Cr3VO6 (R3) | DFT-PBE | ρ_calc 5.15 g/cc | decomposition energy ΔEd (compound minus competing phases) 19 meV atom⁻¹ | crystal binding energy relative to isolated atoms 5.68 eV/atom | Fermi-level density of states 0.54 per eV per atom
NaPbLaO4 (Pmc2_1) | DFT (r2SCAN) | ρ_calc 6.95 g/cc | crystal binding energy relative to isolated atoms 4.88 eV/atom
arsenic pentachloride (AsCl5) (P-43m) | r2SCAN+rVV10 | ρ_calc 2.23 g/cc | decomposition energy ΔEd (compound minus competing phases) 64 meV atom⁻¹ | crystal binding energy relative to isolated atoms 2.21 eV/atom
Li2CuP (F-43m) | DFT (r2SCAN) | ρ_calc 3.80 g/cc | decomposition energy ΔEd (compound minus competing phases) 78 meV atom⁻¹ | crystal binding energy relative to isolated atoms 3.17 eV/atom